{"compound": "orthorhombic HfVO4 (hafnium vanadium oxide)", "space_group": "Pmmm", "method": "MACE-MPA-0 (machine-learned potential)", "bulk modulus B_0 [GPa]": 205}
{"compound": "Y3Rh2Au3", "space_group": "P-62m", "method": "MACE-MPA-0 (machine-learned potential)", "bulk modulus B_0 [GPa]": 96}
{"compound": "Ti3WRu2", "space_group": "P4/mmm", "method": "PBEsol", "bulk modulus B_0 [GPa]": 225}
{"compound": "cubic Sr3PbO4 (strontium lead oxide)", "space_group": "Pm-3m", "method": "WC", "bulk modulus B_0 [GPa]": 98}